Calculated properties

crystal & space group & system & theory & remark & result \\
\hline
BaCoTe2O8 (100) & C2/m & 12.7 Å film & r2SCAN & - & surface energy 0.4 J/m2 \\
Cu2ZnO4 & R3m & - & HSE06 & - & density of states within about 0.4 eV of the Fermi level 0.376 states/eV per atom \\
Au$_{5}$Cu & P$\bar{6}$2m & neutral O interstitial (O$_{\mathrm{i}}$), 36 atoms/cell & r2SCAN & doubtful & density of states within about 0.4 eV of the Fermi level 0.320 states/eV per atom \\
NiTeO$_{4}$ (1 1 0) surface & Imma & 4.3 Å thick & PBEsol & not the ground state & largest spin moment on one atom 1.447 μB \\
La$_{3}$InSn$_{3}$ & C2/m & - & PET-OMat-S (machine-learned potential) & - & bulk modulus 52 GPa \\
NbW$_{3}$S$_{3}$Se$_{5}$ & Pm & neutral S monovacancy (VS) (site 3 of 3), 24-atom supercell, elemental reference states & r²SCAN+SOC & doubtful: it includes the strain energy of another functional's geometry & formation energy 3.5 eV \\
In4Al3P4As3 & P1 & neutral In vacancy (site 1 of 4), 28-atom cell & PBEsol & - & calculated widest gap near the Fermi level 0.855 eV; calculated gap between filled and empty levels 0.000 eV \\
CaYCu$_{2}$Ge$_{2}$ & P$\bar{3}$m1 & - & HISS & - & calculated band gap 0.0 eV \\
CeOsSi$_{3}$ (1 0 0) surface & I4mm & 6.2 Å thick & r2SCAN & - & density of states within about 0.2 eV of the Fermi level 1.170 states/eV per atom \\
Ti$_{6}$TaAlC$_{4}$ & P$\bar{6}$m2 & neutral Ti monovacancy (VTi) (site 2 of 3), 48 atoms/cell & r2SCAN & - & mean outward shift of the defect site's first shell of neighbours 0.047 Å; largest shift of a host atom 0.111 Å \\
MgO & Ibam & neutral O monovacancy (VO) (site 1 of 3), Mg-rich case, periodic cell with 48 atoms & LAK & doubtful: it includes the strain energy of another functional's geometry & formation energy 1.1 eV \\
MgPb$_{2}$Se$_{3}$ & P$\bar{3}$m1 & neutral Se monovacancy (VSe) (site 3 of 4), 48 atoms/cell & DD-r²SCANH & - & calculated widest gap near the Fermi level 0.694 eV; calculated gap between filled and empty levels 0.694 eV \\